Simulation summary

- BaSrPrSbO6 [F-43m, cubic]: SevenNet-l3i5 (machine-learned potential) (remark: doubtful: the cell and its end members may not have kept one structure) energy of mixing from Ba2PrSbO6 and Sr2PrSbO6 in the Fm-3m structure 1.934 meV/atom